DFT results

SrCuHg2F8 in P-1 was studied in HSE, where its calculated band gap equals 3.89 eV. Within HSE, LaMnO3 in C2/c is found to have a sizes of the largest moments within atomic spheres (Mn) of 3.44 μB. As measured, LaMnO3 (Pnma) has an ordered moment of 3.7 μB (for Mn). Within r²SCAN, LaMgPtAl in Cmc2_1 is found to have a states at Fermi level with spin-orbit coupling of 0.41 per eV per atom and a cohesive energy with spin-orbit coupling of 4.44 eV/atom. LuTeAt in Pmmn was studied in r2SCAN+rVV10, where its field gradient Vzz (Lu) equals 4.35 ×10²¹ V/m², its field gradient's asymmetry (Lu) equals 0.43, its quadrupole coupling size (Lu) equals 367 MHz, its highest NQR line (Lu) equals 77.1 MHz, its field gradient Vzz (Te) equals 4.78 ×10²¹ V/m² and its field gradient's asymmetry (Te) equals 0.05.